When cubic zirconium titanium nitride (ZrTi3N4) in Pm-3m, no. 221 is calculated with LDA (VWN), the DOS near EF (about ±0.2 eV) is 0.444 states/eV per atom.
We ran PBEsol on tetragonal W-Pt-Rh compound W6PtRh in P4/mmm, no. 123 and found that its DOS near EF (about ±0.2 eV) is 0.880 states/eV per atom.
We ran PBEsol on rhombohedral GaCuSeTe in R3m, no. 160 and found that its DOS near EF (about ±0.2 eV) is 0.278 states/eV per atom.
We ran mTASK on cubic Co-Pt compound CoPt3 in Pm-3m, no. 221 (biaxially strained by +1% in the (110) plane) (remark: doubtful: the run may have ended in a false, metastable or unconverged electronic or spin state) and found that its DOS near EF (about ±0.2 eV) is 1.252 states/eV per atom, its mean Fermi velocity ⟨vF⟩ is 3.388 10⁵ m/s, its spin polarisation near the Fermi level is -57.64 % and its largest local magnetic moment (spin contribution) is 2.361 μB. As measured, unstrained CoPt3 (L1_2 ordered, Pm-3m) has an ordered moment of 1.64 μB (for Co, bulk, chemically ordered, polarized neutron scattering).
When CaFe2BiO6 in R3 (spins ferromagnetic) is calculated with MS-B86bl, the DOS near EF (about ±0.2 eV) is 0.333 states/eV per atom, the spin polarisation near the Fermi level is -25.66 % and the largest local magnetic moment (spin contribution) is 3.568 μB.
When trigonal Al4NP2Sb in P3m1, no. 156 (constrained to the Ga4NP2Sb lattice) is calculated with r2SCAN, the DOS near EF (about ±0.2 eV) is 0.078 states/eV per atom.
We ran LDA on monoclinic hafnium cobalt silicide (HfCo3Si4) in Pm, no. 6 and found that its DOS near EF (about ±0.2 eV) is 0.576 states/eV per atom.
When MgGa6Al in P4/mmm (at 2.5 GPa) is calculated with PBEsol, the DOS near EF (about ±0.2 eV) is 0.366 states/eV per atom.
When Ti6GaSi in P-6m2 is calculated with TM, the DOS near EF (about ±0.2 eV) is 0.696 states/eV per atom.
When trigonal Mn-Ga compound Mn2Ga3 in P-3m1, no. 164 (biaxially strained by -3.6% in the (0001) plane) is calculated with MS2, the DOS near EF (about ±0.2 eV) is 0.632 states/eV per atom, the spin polarisation near the Fermi level is 25.20 % and the largest local magnetic moment (spin contribution) is 1.783 μB.
When monoclinic Sr-Ru-Cu-Zn compound Sr2RuCuZn6 in C2/m, no. 12 is calculated with WC, the DOS near EF (about ±0.2 eV) is 0.491 states/eV per atom.
We ran mBEEF on cubic manganese cobalt germanide (Mn2CoGe) in F-43m, no. 216 (external pressure of 8 GPa) (remark: doubtful: the run may have ended in a false, metastable or unconverged electronic or spin state) and found that its DOS near EF (about ±0.2 eV) is 1.158 states/eV per atom, its mean Fermi velocity ⟨vF⟩ is 2.437 10⁵ m/s, its spin polarisation near the Fermi level is -60.08 % and its largest local magnetic moment (spin contribution) is 3.194 μB.